* ordered Ta0.5Nb0.5Zn3 [Pmm2, #25]: GGA-PBEsol density of states within about 0.4 eV of the Fermi level 0.537 states/eV per atom, energy of mixing from TaZn3 and NbZn3 in the P-6m2 structure 1.159 meV/atom
* CuSO4, sheet: TM ionization potential 7.27 eV
* TiAl2 [I41/amd], Cr substituting for Al (next to 8 Al and 4 Ti), 1 in 16: r²SCAN density of states within about 0.4 eV of the Fermi level 0.482 states/eV per atom
* GaTa6Sb [Pm-3, #200], neutral antisite Sb on the Ta sublattice, 32-atom cell: r²SCAN mean outward shift of the defect site's first shell of neighbours 0.065 Å, largest shift of a host atom 0.155 Å
* Y8SiTe3Se3 [R-3m, #166], neutral antisite Te on the Se sublattice, 30-atom cell, from the pure elements: HSE (remark: doubtful: it includes the strain energy of another functional's geometry) formation energy 1.13 eV
* Ni2PtW [I-4m2, #119], (100) surface plane, 7.3 Å film: GGA-PBEsol work function 5.21 eV
* YCuBi2 [P4/nmm], (100) surface, 9.0 Å film: r2SCAN+SOC work function 3.88 eV
* Ag2PdY3 [P4/mmm, #123], Pt substitutional on Pd, 1 in 4: r²SCAN lattice constant a 3.569 Å, lattice constant c 10.82 Å, mean distance from the doped site to its 8 nearest neighbours 3.022 Å, change in volume per atom -0.159 %